Calculated properties

B2 CoAl [Pm-3m], Si substitutional on Al, 1 out of 16 / PBEsol / mean density of states in a window of roughly ±0.4 eV centred on EF 0.561 states/eV per atom
Si6C [I-4m2], Ge substitutional on Si (site 4 of 7), doped with 8.33% germanium / GFN1-xTB (tight binding) / mean density of states in a window of roughly ±0.4 eV centred on EF 0.043 states/eV per atom
NbPt12Zn3 [P4/mmm], neutral Pt-on-Zn antisite (site 2 of 2), 32-atom cell / PBEsol / mean density of states in a window of roughly ±0.4 eV centred on EF 0.757 states/eV per atom
Sn3Ge7Si2 [C2], neutral vacant Ge site (site 3 of 6), 36-atom simulation cell / PBEsol / mean density of states in a window of roughly ±0.4 eV centred on EF 0.221 states/eV per atom
Nb3Rh [Pm-3n], Mg substituting for Nb, 1 in 24 / PBEsol / mean density of states in a window of roughly ±0.4 eV centred on EF 0.849 states/eV per atom
ZrTi4S10 [P-3m1], Se substitutional on S (site 3 of 5), 1 out of 30 / rVV10 (remark: doubtful: the average over energy may be far from the value at the Fermi level itself, and can even change the other way) / mean density of states in a window of roughly ±0.4 eV centred on EF 0.255 states/eV per atom
Ca2PtPd3Ga4 [C222] / LDA / mean density of states in a window of roughly ±0.4 eV centred on EF 0.451 states/eV per atom
Sr2Pt3Al4Ge [P-4m2], Ga substitutional on Ge, 1 out of 4 / MS-PBEl / mean density of states in a window of roughly ±0.4 eV centred on EF 0.470 states/eV per atom
La12In3Al [P4/mmm] / r²SCAN / mean density of states in a window of roughly ±0.4 eV centred on EF 1.176 states/eV per atom
HfZr2Ru3 [P4/mmm], Nb substitutional on Hf, 1 out of 4 / r²SCAN / mean density of states in a window of roughly ±0.4 eV centred on EF 0.392 states/eV per atom
Ta5Nb3C8 [P4/mmm], neutral vacant Ta site (site 2 of 2), 32-atom simulation cell / PBEsol / mean density of states in a window of roughly ±0.4 eV centred on EF 0.321 states/eV per atom
NbTi2Si2C5 [P3m1] / r2SCAN+rVV10 / mean density of states in a window of roughly ±0.4 eV centred on EF 0.307 states/eV per atom
Hf20Pd11Pt [I4/mmm] / PBEsol / mean density of states in a window of roughly ±0.4 eV centred on EF 0.770 states/eV per atom
Rh6BSn4 [P63/mmc], Ga substituting for B, 1 in 4 / PBEsol / mean density of states in a window of roughly ±0.4 eV centred on EF 0.322 states/eV per atom
Mg4Au3Ge [P4/mmm], neutral Ge on the Mg site (next to 8 Au and 6 Mg), 32-atom simulation cell / TM (remark: doubtful) / mean density of states in a window of roughly ±0.4 eV centred on EF 0.283 states/eV per atom
Ba3MgAg2 [P4/mmm] / r²SCAN / mean density of states in a window of roughly ±0.4 eV centred on EF 0.868 states/eV per atom
Pd4Ag3Te [I4/mmm], neutral Ag on the Pd site, 32-atom simulation cell / r²SCAN / mean density of states in a window of roughly ±0.4 eV centred on EF 0.412 states/eV per atom
In3Se4, neutral vacant In site (6-fold site) in a sheet, 28-atom simulation cell / PBEsol / mean density of states in a window of roughly ±0.4 eV centred on EF 0.129 states/eV per atom
VW4O12 [I4/mmm], neutral vanadium on the W site, 34-atom simulation cell / HSE06 / mean density of states in a window of roughly ±0.4 eV centred on EF 0.127 states/eV per atom / spin polarisation near the Fermi level 23.29 % / total spin magnetic moment of the cell 7.237 Bohr magnetons / highest spin moment of any atom 1.860 Bohr magnetons
Ti3Se4 [P63/m], Zr substituting for Ti, 1 in 12 / r²SCAN (remark: doubtful: the average over energy may be far from the value at the Fermi level itself, and can even change the other way) / mean density of states in a window of roughly ±0.4 eV centred on EF 0.591 states/eV per atom
MnCu4ZnAl2 [P4/mmm], neutral Cu vacancy, 32-atom cell / EV93 / mean density of states in a window of roughly ±0.4 eV centred on EF 0.371 states/eV per atom / spin polarisation near the Fermi level -19.12 % / total spin magnetic moment of the cell 13.31 Bohr magnetons / highest spin moment of any atom 3.348 Bohr magnetons
Ca4Pt3 [R-3m], neutral Pt interstitial, 28-atom cell / PBEsol / mean density of states in a window of roughly ±0.4 eV centred on EF 0.316 states/eV per atom
HfRhCuAl [F-43m] / r²SCAN / mean density of states in a window of roughly ±0.4 eV centred on EF 0.531 states/eV per atom
YLuHf4C3N3 [P2/m] / PBEsol / mean density of states in a window of roughly ±0.4 eV centred on EF 0.163 states/eV per atom / E_mix (ref. Y2Hf4C3N3 and Lu2Hf4C3N3, both P2/m) 11.06 meV per atom
Si2CGe [Pmm2], neutral Ge vacancy (site 3 of 3), 48-atom cell / LDA / mean density of states in a window of roughly ±0.4 eV centred on EF 0.134 states/eV per atom
TiPt8 [I4/mmm], Au substitutional on Pt (next to 11 Pt and 1 Ti), doped with 12.5% gold / PBEsol / mean density of states in a window of roughly ±0.4 eV centred on EF 0.804 states/eV per atom
4H-Ag [P63/mmc] / HSE03 / mean density of states in a window of roughly ±0.4 eV centred on EF 0.247 states/eV per atom
A15 V3Pd, Ga substitutional on vanadium, 1 out of 24 / HSE06 / mean density of states in a window of roughly ±0.4 eV centred on EF 0.767 states/eV per atom
Rh5Ga2Ge [Pbam], neutral Ga on the Rh site (next to 4 Ga, 1 Ge and 8 Rh), 32-atom simulation cell / r2SCAN+rVV10 / mean density of states in a window of roughly ±0.4 eV centred on EF 0.477 states/eV per atom
Sc8AlInBi2N4 [Imm2] / r²SCAN / mean density of states in a window of roughly ±0.4 eV centred on EF 0.459 states/eV per atom / E_mix (ref. Sc4InBiN2 and Sc4AlBiN2, both P-6m2) 1.227 meV per atom
Fe2Co3Pd3 [P-4m2], Au substituting for Co (next to 2 Co, 4 Fe and 6 Pd), 1 in 12 / BEEF-vdW / mean density of states in a window of roughly ±0.4 eV centred on EF 0.800 states/eV per atom / spin polarisation near the Fermi level -63.85 % / total spin magnetic moment of the cell 45.48 Bohr magnetons / highest spin moment of any atom 3.024 Bohr magnetons
YCu3Al2 [P6/mmm] / rVV10 / mean density of states in a window of roughly ±0.4 eV centred on EF 0.462 states/eV per atom